Calculated properties

1. β-Ga2O3(010) slab with a fluorinated surface holding 11.6 F per nm², reaction Ga* + 3 F* + 3 CH3SH(g) → Ga vacancy + Ga(SCH3)3(g) + 3 HF(g) at a top Ga atom (originally bonded to 3 F and 2 O), 1.37 nm² slab cell: HSE06-D3(BJ)//r2SCAN+rVV10 (remark: r2SCAN+rVV10 missed its lab check on which materials etch; the surface is metastable, as it has a lower form) energy of the overall reaction per atom removed 3.65 eV
2. InGaZnO4 in P2/m, N on O's site next to Zn on Ga's site, Ga and Zn ordered in rows, charge +3, spin 1/2, on the O site with 1 Ga and 3 In at a mean 2.15 Å, about C1 symmetry: r2SCAN on HSE06 geometries net unpaired spin on all gallium atoms combined 0.00 electrons, net unpaired spin on all indium atoms combined 0.02 electrons, net unpaired spin on all nitrogen atoms combined 0.61 electrons, net unpaired spin on all oxygen atoms combined 0.35 electrons, net unpaired spin on all zinc atoms combined 0.02 electrons
3. free-standing HfO2 slab (parent phase: monoclinic P21/c, orientation: (-101), cation layers: 8), p(2×1) cell, clean slab: r2SCAN+rVV10 (remark: not checked against measurements) average bond length in cation layer 1 from the surface (averaged over both surfaces) 2.063 Å, average bond length in cation layer 2 from the surface (averaged over both surfaces) 2.122 Å, average bond length in cation layer 3 from the surface (averaged over both surfaces) 2.130 Å, average bond length in cation layer 4 from the surface (averaged over both surfaces) 2.126 Å
4. Si DB backed by three C atoms near the 4H-SiC(0001)/Al2O3 interface, 0.8 Å into the 4H-SiC from interface 1, the Si face, (0001), of 4H-SiC against Al2O3, total charge 0, reaction: Si• + HF → Si-F + H: RPBE (remark: one path at one site in one model; not checked against measurements) reaction energy, ΔE 0.06 eV